With optB88-vdW, we obtain for TeI₃ [No. 8] a lowest Γ-point phonon frequency excluding acoustic modes (imaginary reported as negative) of 17.13 cm⁻¹. Calculations on cubic perovskite strontium metasilicate with AM05 yield a lowest Γ-point phonon frequency excluding acoustic modes (imaginary reported as negative) of 242.8 cm⁻¹, an average high-frequency dielectric constant of 3.962, an orientationally averaged refractive index in the long-wavelength limit of 1.990 and a Δn (n_e − n_o) of 0.000. Experimentally, SrSiO3 (monoclinic) has a refractive index of 1.599 (at 589 nm, smaller of two listed indices). With PET-OMat-S+D3(BJ) (machine-learned potential), we obtain for Bi₂OS₂ [No. 129] a lowest Γ-point phonon frequency excluding acoustic modes (imaginary reported as negative) of 25.09 cm⁻¹. With SevenNet-0 (machine-learned potential), we obtain for IrPdO₄ (iridium palladium oxide) [No. 65] a lowest Γ-point phonon frequency excluding acoustic modes (imaginary reported as negative) of 83.55 cm⁻¹. Calculations on Mg₅SSeTe₃ [No. 160] with PBEsol yield a lowest Γ-point phonon frequency excluding acoustic modes (imaginary reported as negative) of 25.72 cm⁻¹. With HSE06, we obtain for Al4AsTe3 [I4/mmm] a lowest Γ-point phonon frequency excluding acoustic modes (imaginary reported as negative) of -75.39 cm⁻¹. With HISS, we obtain for cubic Laves phase Cr₂Nb a lowest Γ-point phonon frequency excluding acoustic modes (imaginary reported as negative) of 198.2 cm⁻¹. With r²SCAN, we obtain for intermetallic YPd [No. 63] (in the YNi lattice) a lowest Γ-point phonon frequency excluding acoustic modes (imaginary reported as negative) of 93.43 cm⁻¹.